Ca5Ni6Ge6 (Im-3m) by r2SCAN meta-GGA -> volume per atom 17.8 Å³ per atom
C$_9$H$_6$AuClN$_3$PS$_3$ (P$\bar{1}$) by r²SCAN+rVV10 -> N 2p orbital occupancy per atom 3.5, barycentre of the filled part of the N 2p band referenced to the valence band edge E$_v$ -3.38 eV, H 1s orbital occupancy per atom 0.7, barycentre of the filled part of the H 1s band referenced to the valence band edge E$_v$ -6.22 eV, S 3p orbital occupancy per atom 3.7, barycentre of the filled part of the S 3p band referenced to the valence band edge E$_v$ -3.32 eV